Formula, System, Method, Remark, Result
the gas-phase protolysis Al(CH3)2Cl + CH3OH → Al(CH3O)(CH3)2 + HCl, -, CCSD(T)//ωB97X-D3(BJ), -, enthalpy change of the reaction at 298 K 26.6 kJ/mol
gas-phase reaction Al(CH3)Br2 → Al(CH3)Br + Br, -, PBE0-D3(BJ), not checked against measurements, reaction enthalpy Δ_rH at T = 298 K 413.3 kJ/mol; entropy change on reaction at a temperature of 298 K and a pressure of 1 bar 141 J/(mol K)
the gas-phase oxidative addition Ir(hfac)(CO) + H2 → IrH2(hfac)(CO), hfac: hexafluoroacetylacetonate, PBE0-D3(BJ)//ωB97X-D3(BJ), the same calculation in ωB97M-V missed its lab check on transition metals' reaction enthalpies, enthalpy change of the reaction at 298 K -199.2 kJ/mol
abstraction TaF5(g) + SiCl3(g) → TaF4(g) + SiCl3F(g), -, ωB97M-V//ωB97X-D3(BJ), this method missed its lab check on transition metals' reaction enthalpies; strong spin-orbit coupling is left out, enthalpy change of the reaction at 298 K -74.7 kJ/mol; molar Gibbs energy change on reaction at 100 °C and a pressure of 1 bar -75.7 kJ/mol; molar Gibbs energy change on reaction at 200 °C and a pressure of 1 bar -76.1 kJ/mol; molar Gibbs energy change on reaction at 300 °C and a pressure of 1 bar -76.5 kJ/mol; molar Gibbs energy change on reaction at 400 °C and a pressure of 1 bar -77.0 kJ/mol
the gas-phase reaction SiCl3(CH2CH2CH3) + SiF(OH)(OSiH3)2 → SiCl2(CH2CH2CH3)(OSiF(OSiH3)2) + HCl, second reactant: a molecular model of a silanol beside a fluoride; surface modeled: silica, r²SCAN-D4//ωB97X-D3(BJ), not checked against measurements, enthalpy change of the reaction at 298 K -38.7 kJ/mol
the gas-phase reaction Ru(EtCp)Me(CO)2 + NH3 → RuMe(NH2)(CO)2 + EtCpH, -, r²SCAN-D4//PBE0-D3(BJ), not checked against measurements, reaction enthalpy ΔH_r at T = 298 K 192.2 kJ/mol
the gas-phase reaction Zn(OtBu)2 + HF → ZnF(OtBu) + tBuOH, -, ωB97M-V//PBE0-D3(BJ), not checked against measurements, "reaction enthalpy ΔH_r at T = 298 K -30.7 kJ/mol; free energy change ΔG for the reaction at 298 K, 1 bar -41 kJ/mol; free energy change ΔG for the reaction at 500 K, 1 bar -50 kJ/mol; free energy change ΔG for the reaction at 700 K, 1 bar -59 kJ/mol"
gas-phase reaction Al(C2H5)3 → Al(C2H5)2 + C2H5, -, optB88-vdW//PBE0-D3(BJ), not checked against measurements, reaction enthalpy Δ_rH at T = 298 K 297.9 kJ/mol
gas-phase reaction CH3CH(CH3)NCHCH3 → CH3CHCH3 + CH3CHN, -, RPBE//PBE0-D3(BJ), not checked against measurements, reaction enthalpy Δ_rH at T = 298 K 259.8 kJ/mol
gas-phase reaction PMe3 + H2O → PMe2(OH) + CH4, -, CCSD(T)//PBE0-D3(BJ), not checked against measurements, reaction enthalpy ΔH_r at T = 298 K -38.3 kJ/mol
homogeneous gas-phase protolytic reaction between GeH4 and HCl producing GeH3Cl and H2, -, PW6B95-D3(BJ)//ωB97X-D3(BJ), -, enthalpy change of the reaction at 298 K -56.5 kJ/mol
vapor-phase ligand metathesis of Al(CH3)2Cl with Zn(C2H5)2 giving Al(C2H5)(CH3)2 and Zn(C2H5)Cl, -, CCSD(T)//ωB97X-D3(BJ), not checked against measurements, enthalpy change of the reaction at 298 K 16.6 kJ/mol
gas-phase ligand exchange Al(CH3CH(CH3)O)(CH3)2 + Si2H6 → AlH(CH3)2 + CH3CH(CH3)OSiH2SiH3, -, r²SCAN-D4//ωB97X-D3(BJ), not checked against measurements, enthalpy change of the reaction at 298 K 65.9 kJ/mol
the gas-phase reaction Zr(NMe2)3(OiPr) → ZrH(NMe2)3 + Me2CO, -, ωB97M(2)//PBE0-D3(BJ), not checked against measurements, reaction enthalpy ΔH_r at T = 298 K 219.0 kJ/mol
gas-phase reaction Al(iPr-amd)(CH3)2 → Al(iPr-amd) + C2H6, "iPr-amd: N,N'-diisopropylacetamidinate", r²SCAN+rVV10//PBE0-D3(BJ), not checked against measurements, reaction enthalpy Δ_rH at T = 298 K 207.3 kJ/mol
gas-phase reaction InH2(NEtMe) → InH3 + MeN=CHMe, -, ωB97M(2)//PBE0-D3(BJ), not checked against measurements, reaction enthalpy ΔH_r at T = 298 K 96.4 kJ/mol
gas-phase reaction IrCl3 + NH3 → IrCl2(NH2) + HCl, -, ωB97M-V//PBE0-D3(BJ) in PySCF, "not checked against measurements; unsure, as CCSD(T) disagrees", reaction enthalpy ΔH_r at T = 298 K -6.8 kJ/mol
gas-phase reaction Ga(NMe2)3 + H2O → Ga(NMe2)2(OH) + HNMe2, -, ωB97M(2)//PBE0-D3(BJ), not checked against measurements, reaction enthalpy ΔH_r at T = 298 K -23.5 kJ/mol
gas-phase reaction InH2(nPr) → InH + C3H8, -, ωB97M-V//PBE0-D3(BJ), not checked against measurements, "reaction enthalpy ΔH_r at T = 298 K -21.8 kJ/mol; free energy change ΔG for the reaction at 298 K, 1 bar -57 kJ/mol; free energy change ΔG for the reaction at 500 K, 1 bar -82 kJ/mol; free energy change ΔG for the reaction at 700 K, 1 bar -106 kJ/mol"
vapor-phase ligand metathesis of Al(C2H5)3 with SiH2Cl2 giving Al(C2H5)2Cl and SiH2ClCH2CH3, -, ωB97M-V//ωB97X-D3(BJ), not checked against measurements, enthalpy change of the reaction at 298 K -95.7 kJ/mol; molar Gibbs energy change on reaction at 100 °C and a pressure of 1 bar -99.3 kJ/mol; molar Gibbs energy change on reaction at 200 °C and a pressure of 1 bar -100.6 kJ/mol; molar Gibbs energy change on reaction at 300 °C and a pressure of 1 bar -101.8 kJ/mol; molar Gibbs energy change on reaction at 400 °C and a pressure of 1 bar -103.1 kJ/mol
gas-phase ligand exchange MoO2Cl2 + Al(N(CH3)2)3 → MoO2(N(CH3)2)Cl + Al(N(CH3)2)2Cl, -, ωB97M-V//ωB97X-D3(BJ), not checked against measurements, enthalpy change of the reaction at 298 K -72.1 kJ/mol; molar Gibbs energy change on reaction at 100 °C and a pressure of 1 bar -79.8 kJ/mol; molar Gibbs energy change on reaction at 200 °C and a pressure of 1 bar -81.7 kJ/mol; molar Gibbs energy change on reaction at 300 °C and a pressure of 1 bar -83.5 kJ/mol; molar Gibbs energy change on reaction at 400 °C and a pressure of 1 bar -85.4 kJ/mol
gas-phase reaction HfI4 + Si(OCH3)(OSiH3)3 → Hf(CH3O)I3 + SiI(OSiH3)3, second reactant: a molecular model of a methoxy group; surface modeled: silica, r²SCAN-D4//ωB97X-D3(BJ), not checked against measurements, enthalpy change of the reaction at 298 K 15.3 kJ/mol
gas-phase reaction AlH2Cl → AlH + HCl, -, PBE0-D3(BJ), not checked against measurements, reaction enthalpy ΔH_r at T = 298 K 277.1 kJ/mol; reaction entropy at a temperature of 298 K and a pressure of 1 bar 121 J/(mol K)
gas-phase reaction WOBr4 → WOBr3 + Br, -, PBE0-D3(BJ), not checked against measurements, reaction enthalpy Δ_rH at T = 298 K 208.7 kJ/mol; entropy change on reaction at a temperature of 298 K and a pressure of 1 bar 158 J/(mol K)
gas-phase reaction P(OMe)3 + NH3 → P(NH2)(OMe)2 + MeOH, -, CCSD(T)//PBE0-D3(BJ), not checked against measurements, reaction enthalpy ΔH_r at T = 298 K 38.6 kJ/mol
gas-phase reaction BH2OC(CH3)(CHC(CH3)(O)) → BHOC(CH3)(CHC(CH3)(O)) + H, -, CCSD(T)//PBE0-D3(BJ), not checked against measurements, reaction enthalpy Δ_rH at T = 298 K 241.4 kJ/mol
gas-phase abstraction Ir(EtCp)(chd) + OH → Ir(cyclo[CH2CHCHCHCHCH])(EtCp) + H2O, "chd: 1,3-cyclohexadiene", PBE0-D3(BJ)//ωB97X-D3(BJ), the same calculation in ωB97M-V missed its lab check on transition metals' reaction enthalpies, enthalpy change of the reaction at 298 K -116.8 kJ/mol
gas-phase reaction Ir(EtCp)(CO)2 → Ir(EtCp)(CO) + CO, -, optB88-vdW//PBE0-D3(BJ), not checked against measurements; a ground state's spin is unsure, reaction enthalpy Δ_rH at T = 298 K 291.3 kJ/mol
the gas-phase reaction Zn(C2H5)(dmap) → Zn(C2H5)(CH3) + CH3N(CH3)CH2CHO, dmap: 1-dimethylamino-2-propoxide, r²SCAN+rVV10//PBE0-D3(BJ), not checked against measurements, reaction enthalpy Δ_rH at T = 298 K 162.3 kJ/mol
gas-phase reaction cod → cyclo[CCCH2CH2CHCHCH2CH2] + H2, "cod: 1,5-cyclooctadiene", r²SCAN-D4//PBE0-D3(BJ), not checked against measurements, reaction enthalpy Δ_rH at T = 298 K 204.1 kJ/mol
gas-phase silylation Cu(iPr-amd) + SiH4 → Cu(SiH3) + HiPr-amd, "HiPr-amd: N,N'-diisopropylacetamidine, iPr-amd: N,N'-diisopropylacetamidinate", r²SCAN-D4//ωB97X-D3(BJ), not checked against measurements, enthalpy change of the reaction at 298 K -11.1 kJ/mol
gas-phase reaction Rh(CH2CHCHCH2)Cp → RhCp + CH2CHCHCH2, -, ωB97M(2)//PBE0-D3(BJ), not checked against measurements, reaction enthalpy Δ_rH at T = 298 K 366.3 kJ/mol